Simulation summary

1. AlB2-type ScZn₂, neutral vacancy on the zinc sublattice, supercell of 36 atoms: mBEEF density of states within about 0.4 eV of the Fermi level 0.669 states/eV per atom
2. Cu3Sn (space group I4/mmm), neutral C interstitial, 32-atom cell: HSE density of states within about 0.4 eV of the Fermi level 0.231 states/eV per atom